First-principles data

* C7H8ClN3O4S2 [P21]: r2SCAN+rVV10 E_form -0.33 eV atom⁻¹